HSE06 predicts that LaZnGa<sub>2</sub>AlP<sub>4</sub>O [P6<sub>3</sub>mc] has a calculated E<sub>g</sub> of 1.82 eV. r2SCAN, with independent particles predicts that InGa2AlBi2Sb2 [No. 25] has a thin-film extinction coefficient (k) at λ = 365 nm of 2.56 and a n<sub>film</sub>(365 nm) of 3.99.